DFT results

- orthorhombic VAu2 in Immm, #71: r²SCAN total magnetic moment per atom 0.00 μB per atom